LAK with a full core hole on r²SCAN geometries gives an O atom (neighbours Zn at 1.98 Å (which has 3 O), In at 2.08 Å (6 O), In at 2.16 Å (6 O); 3.37 Å from the defect) at an O vacancy (charge 0; the missing O was bonded to 1 In and 2 Zn; nearest metals In at 1.8 Å, Zn at 1.8 Å, Zn at 2.2 Å, Zn at 2.8 Å and In at 3.4 Å) in amorphous In-Ga-Zn oxide (In:Ga:Zn = 1:1:2) (1 eV broadening, energy scale calibrated to ZnO's measured peak) (remark: such values missed their lab check; a learned potential made the glass) a X-ray absorption onset E_onset at the O K edge (0.25 Mb criterion) of 530.74 eV, a center of mass of the O K-edge XAS spectrum between 528 and 548 eV of 538.16 eV, an oxygen K-edge absorption peak energy (1st of 3 peaks) of 532.9 eV, a position of the 2nd of 3 oxygen K-edge absorption peaks of 537.0 eV and an O K-edge absorption peak energy (3rd of 3 peaks) of 539.8 eV.
r²SCAN with a full core hole gives an O atom (neighbours Ga at 1.87 Å (which has 4 O), Zn at 1.97 Å (4 O), Zn at 1.97 Å (4 O), Zn at 2.25 Å (5 O)) in amorphous In-Ga-Zn oxide (In:Ga:Zn = 1:3:6) (defect-free, quenched sample 2, 1 eV broadening, energy scale calibrated to ZnO's measured peak) (remark: such values missed their lab check; a learned potential made the glass) a X-ray absorption onset E_onset at the O K edge (0.25 Mb criterion) of 532.28 eV, a center of mass of the O K-edge XAS spectrum between 528 and 548 eV of 538.62 eV, an oxygen K-edge absorption peak energy (1st of 3 peaks) of 535.1 eV, a position of the 2nd of 3 oxygen K-edge absorption peaks of 537.2 eV and an O K-edge absorption peak energy (3rd of 3 peaks) of 541.8 eV.
r²SCAN with half a core hole gives an O atom (neighbours Ga at 1.85 Å (which has 5 O), In at 2.03 Å (4 O), In at 2.14 Å (6 O)) in amorphous In-Ga-Zn-O (In:Ga:Zn = 4:1:1) (quenched sample no. 2, free of defects, convolved with a 1 eV broadening function, energies calibrated on the observed peak of ZnO) (remark: such values missed their lab check; a learned potential made the glass) a X-ray absorption onset E_onset at the O K edge (0.25 Mb criterion) of 531.87 eV, a center of mass of the O K-edge XAS spectrum between 528 and 548 eV of 538.70 eV, an oxygen K-edge absorption peak energy (1st of 3 peaks) of 534.6 eV, a position of the 2nd of 3 oxygen K-edge absorption peaks of 537.8 eV and an O K-edge absorption peak energy (3rd of 3 peaks) of 539.8 eV.
LAK with a full core hole on r²SCAN geometries gives a random O atom in amorphous InGaZnO4 of low density (4.75 g/cm³) (defect-free) (remark: such values missed their lab check; a learned potential made the glass) a mean E_onset at the O K edge (4 sites bonded to 1 In + 2 Ga, threshold 0.25 Mb, broadening 1 eV, calibrated to expt. ZnO peak) of 532.33 eV, an average K-edge X-ray absorption threshold of the 8 oxygen sites bound to 1 In, 1 Ga and 1 Zn, taken where the cross section reaches 0.25 Mb with 1 eV broadening and calibration against the measured peak of ZnO of 531.60 eV, a mean E_onset at the O K edge (3 sites bonded to 1 In + 2 Zn, threshold 0.25 Mb, broadening 1 eV, calibrated to expt. ZnO peak) of 531.36 eV, a normalized first moment of the O K-edge absorption spectrum over 528–548 eV (1 eV broadening, calibrated to the measured ZnO peak, 32-site average) of 538.45 eV, a center of gravity of the O K-edge absorption spectrum between 528 and 548 eV (broadened by 1 eV, calibrated against the measured peak of ZnO, lowest of 32 sites) of 537.98 eV and a centre of gravity of the oxygen K-edge X-ray absorption from 528 to 548 eV, with 1 eV broadening and the energy scale set by the measured ZnO peak, largest of 32 site values of 538.79 eV.
r²SCAN with half a core hole predicts that an O atom (neighbours In at 2.02 Å (which has 5 O), In at 2.04 Å (5 O), In at 2.15 Å (4 O); 3.19 Å from the defect) at an O vacancy (charge 0; the missing O was bonded to 2 In and 1 Ga; nearest metals In at 1.7 Å, In at 1.8 Å, Ga at 2.2 Å, In at 3.6 Å and Zn at 3.8 Å) in amorphous In-Ga-Zn-O (In:Ga:Zn = 10:1:1) (smeared by 1 eV, energy axis anchored to the peak position measured for ZnO) (remark: such values missed their lab check; a learned potential made the glass; it may ionize in a larger cell) has a X-ray absorption onset E_onset at the O K edge (0.25 Mb criterion) of 531.10 eV, a center of mass of the O K-edge XAS spectrum between 528 and 548 eV of 538.52 eV, an oxygen K-edge absorption peak energy (1st of 4 peaks) of 533.9 eV, a position of the 2nd of 4 oxygen K-edge absorption peaks of 537.6 eV, an O K-edge absorption peak energy (3rd of 4 peaks) of 539.8 eV and an energy of the 4th of 4 peaks in the oxygen K-edge X-ray absorption spectrum of 545.9 eV.
LAK with a full core hole on r²SCAN geometries gives an O atom (neighbours Ga at 1.89 Å (which has 4 O), Ga at 1.92 Å (5 O), In at 2.29 Å (5 O), In at 2.30 Å (6 O)) in amorphous In-Ga-Zn-O (In:Ga:Zn = 4:2:3) (quenched sample no. 1, free of defects, convolved with a 1 eV broadening function, energies calibrated on the observed peak of ZnO) (remark: such values missed their lab check; a learned potential made the glass) a X-ray absorption onset E_onset at the O K edge (0.25 Mb criterion) of 532.51 eV, a center of mass of the O K-edge XAS spectrum between 528 and 548 eV of 538.40 eV, an oxygen K-edge absorption peak energy (1st of 3 peaks) of 534.3 eV, a position of the 2nd of 3 oxygen K-edge absorption peaks of 537.4 eV and an O K-edge absorption peak energy (3rd of 3 peaks) of 539.4 eV.
LAK with a full core hole on r²SCAN geometries predicts that an O atom (neighbours In at 2.08 Å (which has 5 O), In at 2.16 Å (6 O), In at 2.19 Å (5 O), In at 2.33 Å (6 O); 2.54 Å from the defect) at an O vacancy (charge 0; the missing O was bonded to 3 In and 1 Zn; nearest metals Zn at 1.6 Å, In at 2.0 Å, In at 2.2 Å, In at 2.4 Å and In at 3.6 Å) in amorphous In-Ga-Zn-O (In:Ga:Zn = 5:1:3) (smeared by 1 eV, energy axis anchored to the peak position measured for ZnO) (remark: such values missed their lab check; a learned potential made the glass; it may ionize in a larger cell) has a X-ray absorption onset E_onset at the O K edge (0.25 Mb criterion) of 531.22 eV, a center of mass of the O K-edge XAS spectrum between 528 and 548 eV of 538.47 eV, an oxygen K-edge absorption peak energy (1st of 3 peaks) of 532.4 eV, a position of the 2nd of 3 oxygen K-edge absorption peaks of 538.3 eV and an O K-edge absorption peak energy (3rd of 3 peaks) of 542.0 eV.
r²SCAN with half a core hole gives an O atom (neighbours Ga at 1.82 Å (which has 4 O), Ga at 1.87 Å (5 O), Zn at 2.01 Å (5 O); 3.31 Å from the defect) at an O vacancy (charge +2; the missing O was bonded to 1 In, 1 Ga and 1 Zn; nearest metals In at 2.4 Å, Zn at 2.4 Å, Ga at 3.2 Å, Ga at 3.3 Å and In at 3.4 Å) in amorphous In-Ga-Zn oxide (In:Ga:Zn = 1:3:2) (1 eV broadening, energy scale calibrated to ZnO's measured peak) (remark: such values missed their lab check; a learned potential made the glass; includes a lasting rearrangement of the glass) a X-ray absorption onset E_onset at the O K edge (0.25 Mb criterion) of 532.55 eV, a center of mass of the O K-edge XAS spectrum between 528 and 548 eV of 539.35 eV, an oxygen K-edge absorption peak energy (1st of 3 peaks) of 534.2 eV, a position of the 2nd of 3 oxygen K-edge absorption peaks of 537.1 eV and an O K-edge absorption peak energy (3rd of 3 peaks) of 540.5 eV.
r²SCAN with a full core hole gives an O atom (neighbours In at 2.07 Å (which has 6 O), In at 2.09 Å (6 O), In at 2.11 Å (6 O)) in amorphous In-Ga-Zn-O (In:Ga:Zn = 2:1:1) (quenched sample no. 3, free of defects, convolved with a 1 eV broadening function, energies calibrated on the observed peak of ZnO) (remark: such values missed their lab check; a learned potential made the glass) a X-ray absorption onset E_onset at the O K edge (0.25 Mb criterion) of 531.27 eV, a center of mass of the O K-edge XAS spectrum between 528 and 548 eV of 538.13 eV, an oxygen K-edge absorption peak energy (1st of 3 peaks) of 533.2 eV, a position of the 2nd of 3 oxygen K-edge absorption peaks of 538.4 eV and an O K-edge absorption peak energy (3rd of 3 peaks) of 540.1 eV.
LAK with a full core hole on r²SCAN geometries predicts that an O atom (neighbours Ga at 1.90 Å (which has 4 O), Zn at 1.94 Å (4 O), Zn at 1.98 Å (3 O), Zn at 2.05 Å (3 O); 3.17 Å from the defect) at an O vacancy (charge 0; the missing O was bonded to 4 Zn; nearest metals Zn at 1.5 Å, Zn at 1.8 Å, Zn at 1.9 Å, Zn at 3.2 Å and Zn at 3.3 Å) in amorphous In-Ga-Zn oxide (In:Ga:Zn = 1:1:4) (1 eV broadening, energy scale calibrated to ZnO's measured peak) (remark: such values missed their lab check; a learned potential made the glass) has a X-ray absorption onset E_onset at the O K edge (0.25 Mb criterion) of 532.48 eV, a center of mass of the O K-edge XAS spectrum between 528 and 548 eV of 538.71 eV, an oxygen K-edge absorption peak energy (1st of 4 peaks) of 534.1 eV, a position of the 2nd of 4 oxygen K-edge absorption peaks of 536.7 eV, an O K-edge absorption peak energy (3rd of 4 peaks) of 538.6 eV and an energy of the 4th of 4 peaks in the oxygen K-edge X-ray absorption spectrum of 545.0 eV.
r²SCAN with half a core hole gives an O atom (neighbours Zn at 1.96 Å (which has 4 O), Zn at 2.05 Å (4 O), In at 2.07 Å (5 O), Zn at 2.36 Å (5 O), Zn at 2.44 Å (5 O)) in amorphous indium-zinc oxide (1:3 In:Zn) (quenched sample no. 2, free of defects, convolved with a 1 eV broadening function, energies calibrated on the observed peak of ZnO) (remark: such values missed their lab check; a learned potential made the glass) a X-ray absorption onset E_onset at the O K edge (0.25 Mb criterion) of 531.45 eV, a center of mass of the O K-edge XAS spectrum between 528 and 548 eV of 538.47 eV, an oxygen K-edge absorption peak energy (1st of 4 peaks) of 533.5 eV, a position of the 2nd of 4 oxygen K-edge absorption peaks of 538.5 eV, an O K-edge absorption peak energy (3rd of 4 peaks) of 544.4 eV and an energy of the 4th of 4 peaks in the oxygen K-edge X-ray absorption spectrum of 546.0 eV.
LAK with a full core hole on r²SCAN geometries predicts that an O atom (neighbours Ga at 1.87 Å (which has 4 O), In at 2.04 Å (4 O), In at 2.20 Å (4 O); 2.53 Å from the defect) at an O vacancy (charge 0; the missing O was bonded to 3 In; nearest metals In at 1.8 Å, In at 2.0 Å, In at 2.0 Å, Ga at 3.2 Å and In at 3.6 Å) in amorphous In-Ga oxide (In:Ga = 1:1) (1 eV broadening, energy scale calibrated to ZnO's measured peak) (remark: such values missed their lab check; a learned potential made the glass) has a X-ray absorption onset E_onset at the O K edge (0.25 Mb criterion) of 531.13 eV, a center of mass of the O K-edge XAS spectrum between 528 and 548 eV of 538.58 eV, an oxygen K-edge absorption peak energy (1st of 3 peaks) of 533.0 eV, a position of the 2nd of 3 oxygen K-edge absorption peaks of 536.1 eV and an O K-edge absorption peak energy (3rd of 3 peaks) of 542.3 eV.
r²SCAN with half a core hole predicts that the O atom (of those within 4 Å) whose 1s level changes most at an O vacancy (charge 0) in amorphous In-Ga-Zn-O (In:Ga:Zn = 5:1:6) (remark: such values missed their lab check; a learned potential made the glass; some sites may ionize in a larger cell; some sites include a lasting rearrangement of the glass) has an onset energy E_onset of the O K absorption edge at 0.25 Mb (average of 15 site values, 1 eV broadening, calibrated against the measured ZnO peak) of 531.41 eV, a minimum O K-edge absorption onset over 15 sites (cross-section threshold 0.25 Mb, 1 eV broadening, calibrated to the measured ZnO peak) of 530.58 eV, an oxygen K-edge X-ray absorption threshold, highest of 15 sites, taken where the cross section reaches 0.25 Mb with 1 eV broadening and calibration against the measured peak of ZnO of 532.40 eV, a SD (1σ) of the O K-edge XANES onset energy over 15 sites of 0.58 eV, a normalized first moment of the O K-edge absorption spectrum over 528–548 eV (1 eV broadening, calibrated to the measured ZnO peak, 15-site average) of 538.50 eV and a center of gravity of the O K-edge absorption spectrum between 528 and 548 eV (broadened by 1 eV, calibrated against the measured peak of ZnO, lowest of 15 sites) of 537.80 eV.
r²SCAN with half a core hole gives an O atom (neighbours Zn at 1.83 Å (which has 3 O), In at 2.09 Å (5 O), In at 2.11 Å (6 O); 2.98 Å from the defect) at an O vacancy (charge +2; the missing O was bonded to 2 In and 2 Zn; nearest metals Zn at 1.9 Å, In at 2.2 Å, In at 2.3 Å, Zn at 2.5 Å and In at 3.6 Å) in amorphous In-Ga-Zn oxide (In:Ga:Zn = 3:1:2) (1 eV broadening, energy scale calibrated to ZnO's measured peak) (remark: such values missed their lab check; a learned potential made the glass) a X-ray absorption onset E_onset at the O K edge (0.25 Mb criterion) of 531.68 eV, a center of mass of the O K-edge XAS spectrum between 528 and 548 eV of 538.61 eV, an oxygen K-edge absorption peak energy (1st of 4 peaks) of 534.2 eV, a position of the 2nd of 4 oxygen K-edge absorption peaks of 539.8 eV, an O K-edge absorption peak energy (3rd of 4 peaks) of 542.4 eV and an energy of the 4th of 4 peaks in the oxygen K-edge X-ray absorption spectrum of 546.0 eV.
r²SCAN with half a core hole predicts that an O atom (neighbours In at 2.07 Å (which has 5 O), In at 2.08 Å (6 O), In at 2.10 Å (5 O); 2.94 Å from the defect) at an O vacancy (charge +2; the missing O was bonded to 3 In; nearest metals In at 2.4 Å, In at 2.6 Å, In at 2.8 Å, In at 3.8 Å and In at 3.9 Å) in am-In2O3 (smeared by 1 eV, energy axis anchored to the peak position measured for ZnO) (remark: such values missed their lab check; a learned potential made the glass) has a X-ray absorption onset E_onset at the O K edge (0.25 Mb criterion) of 530.78 eV, a center of mass of the O K-edge XAS spectrum between 528 and 548 eV of 538.35 eV, an oxygen K-edge absorption peak energy (1st of 4 peaks) of 533.0 eV, a position of the 2nd of 4 oxygen K-edge absorption peaks of 535.7 eV, an O K-edge absorption peak energy (3rd of 4 peaks) of 539.5 eV and an energy of the 4th of 4 peaks in the oxygen K-edge X-ray absorption spectrum of 541.9 eV.
r²SCAN with a full core hole predicts that an O atom (of a hydroxyl; neighbours In at 2.09 Å (which has 5 O), Zn at 2.21 Å (5 O), In at 2.24 Å (6 O); H at 1.005 Å; 1.0 Å from the defect) at interstitial H (charge +1; as a hydroxyl; nearest metals In at 2.5 Å, In at 2.7 Å, In at 2.7 Å, Zn at 2.8 Å and Zn at 2.9 Å) in amorphous indium-zinc oxide (1:1 In:Zn) (smeared by 1 eV, energy axis anchored to the peak position measured for ZnO) (remark: such values missed their lab check; a learned potential made the glass; includes a lasting rearrangement of the glass) has a X-ray absorption onset E_onset at the O K edge (0.25 Mb criterion) of 533.12 eV, a center of mass of the O K-edge XAS spectrum between 528 and 548 eV of 539.29 eV and an energy of the sole O K-edge XANES peak of 538.6 eV.
r²SCAN with a full core hole predicts that the mean spectrum of 8 random O atoms in am-Ga2O3 (quenched sample no. 1, free of defects, convolved with a 1 eV broadening function, energies calibrated on the observed peak of ZnO) (remark: such values missed their lab check; a learned potential made the glass) has a X-ray absorption onset E_onset at the O K edge (0.25 Mb criterion) of 532.99 eV, a center of mass of the O K-edge XAS spectrum between 528 and 548 eV of 539.00 eV, an oxygen K-edge absorption peak energy (1st of 2 peaks) of 534.8 eV and a position of the 2nd of 2 oxygen K-edge absorption peaks of 538.0 eV.
LAK with a full core hole on r²SCAN geometries gives an O atom (neighbours Ga at 1.83 Å (which has 4 O), Ga at 1.89 Å (4 O), Zn at 1.92 Å (4 O); 2.41 Å from the defect) at an O vacancy (charge 0; the missing O was bonded to 3 Ga; nearest metals Ga at 1.5 Å, Ga at 1.7 Å, Ga at 2.6 Å, Ga at 3.4 Å and Zn at 3.4 Å) in amorphous In-Ga-Zn-O (In:Ga:Zn = 1:2:1) (smeared by 1 eV, energy axis anchored to the peak position measured for ZnO) (remark: such values missed their lab check; a learned potential made the glass) a X-ray absorption onset E_onset at the O K edge (0.25 Mb criterion) of 532.71 eV, a center of mass of the O K-edge XAS spectrum between 528 and 548 eV of 538.81 eV, an oxygen K-edge absorption peak energy (1st of 3 peaks) of 536.0 eV, a position of the 2nd of 3 oxygen K-edge absorption peaks of 538.4 eV and an O K-edge absorption peak energy (3rd of 3 peaks) of 543.5 eV.
r²SCAN with a full core hole gives an O atom (neighbours Ga at 1.90 Å (which has 4 O), In at 2.22 Å (6 O), In at 2.32 Å (6 O)) in amorphous In-Ga-Zn-O (In:Ga:Zn = 3:1:1) (quenched sample no. 4, free of defects, convolved with a 1 eV broadening function, energies calibrated on the observed peak of ZnO) (remark: such values missed their lab check; a learned potential made the glass) a X-ray absorption onset E_onset at the O K edge (0.25 Mb criterion) of 531.59 eV, a center of mass of the O K-edge XAS spectrum between 528 and 548 eV of 538.10 eV, an oxygen K-edge absorption peak energy (1st of 3 peaks) of 533.5 eV, a position of the 2nd of 3 oxygen K-edge absorption peaks of 537.2 eV and an O K-edge absorption peak energy (3rd of 3 peaks) of 543.5 eV.
r²SCAN with half a core hole predicts that an O atom (neighbours In at 2.09 Å (which has 6 O), In at 2.14 Å (6 O), In at 2.15 Å (5 O), Zn at 2.15 Å (5 O)) in amorphous In-Ga-Zn-O (In:Ga:Zn = 2:2:1) (quenched sample no. 2, free of defects, convolved with a 1 eV broadening function, energies calibrated on the observed peak of ZnO) (remark: such values missed their lab check; a learned potential made the glass) has a X-ray absorption onset E_onset at the O K edge (0.25 Mb criterion) of 531.69 eV, a center of mass of the O K-edge XAS spectrum between 528 and 548 eV of 538.44 eV, an oxygen K-edge absorption peak energy (1st of 2 peaks) of 533.7 eV and a position of the 2nd of 2 oxygen K-edge absorption peaks of 539.4 eV.